When CH₂N* dissociation to HCN* + H* at the (10-15) surface of ruthenium is calculated with harmonic transition-state theory on optB88-vdW//rev-vdW-DF2 (remark: the same calculation in rev-vdW-DF2 missed its lab check on barriers), the lg(k_fwd/s⁻¹) at 200 °C is 10.8, the lg(k_fwd/s⁻¹) at 300 °C is 11.2, the lg(k_fwd/s⁻¹) at 400 °C is 11.5 and the common logarithm of the rate constant of the back reaction in s⁻¹ per site, at 300 °C and unit coverages is 6.1.